Computed values

According to r2SCAN+rVV10, Li2CuPuCl8 [P-1] has an electron density of states mass of 17 m_e, an effective density of conduction states at 300 K of 1.7e+21 per cm³, a distance to the next conduction band of its spin of 0.15 eV, a hole mass of 9.4 m_e, a hole density of states mass of 8.9 m_e and an effective density of valence states at 300 K of 6.7e+20 per cm³.
At the DFT (r2SCAN) level, tetragonal Ca$_2$Ni$_3$IrGa$_4$ [P$\bar{4}$m2, No. 115] shows a volume of 17 Å³/atom.
At the DFT (r2SCAN) level, orthorhombic TaFeCo [Imma, No. 74] shows a states at the Fermi level per eV per atom of its element (Ta 5d) of 1.58, a states at the Fermi level per eV per atom of its element (Fe 3d) of 0.73 and a states at the Fermi level per eV per atom of its element (Co 3d) of 0.84.
According to DFT (r2SCAN), monoclinic MnCo$_3$B$_4$ [Pm, No. 6] has a volume of 8 Å³/atom.
At the DFT (r2SCAN) level, orthorhombic RbCuTiSe$_2$S [Cmcm, No. 63] shows a sunlight absorbed by an opaque piece of 66 %, a daylight through a 10 nm film of 63 %, a width of hyperbolic range of 0.00 eV and a mean interband ε2 from 800 to 2500 nm of 7.5.
According to r2SCAN+rVV10, triclinic C$_{15}$H$_{12}$AgF$_3$N$_4$O$_3$S [P$\bar{1}$, No. 2] has a mean electron effective mass of 5.60 m_e.
At the DFT (r2SCAN) level, ScPuS3 [Pnma] shows an effective density of valence states at 300 K of 2.3e+20 per cm³, a distance to the next valence band of its spin of 0.00 eV and a distance to the valence top of the other spin of 0.85 eV.
At the DFT (r2SCAN) level, TbCo12B6 [R-3m] shows a nearest neighbours (Co–B) of 2.01 Å and a nearest neighbours (Tb–B) of 3.00 Å.
At the DFT (r2SCAN) level, hexagonal TbPdZn [P$\bar{6}$2m, No. 189] shows a nearest neighbours (Pd–Zn) of 2.64 Å and a nearest neighbours (Tb–Pd) of 2.92 Å.
At the r2SCAN+U level, TiOF [P41212] shows a mean spins with what they induce (Ti) of 1 μB.
According to DFT (r2SCAN), trigonal BaSn(AsO$_4$)$_2$ [P$\bar{3}$, No. 147] has an electron mass (in the ab plane) of 0.46 m_e and an electron mass (along c) of 0.53 m_e.
According to r2SCAN+U, LiSrLa3FeO8 [Amm2] has a mean Bader basin volume (Li) of 2.7 Å³, a mean Bader basin volume (Sr) of 15.6 Å³, a mean Bader basin volume (La) of 17.8 Å³, a mean Bader basin volume (Fe) of 6.7 Å³ and a mean Bader basin volume (O) of 13.1 Å³.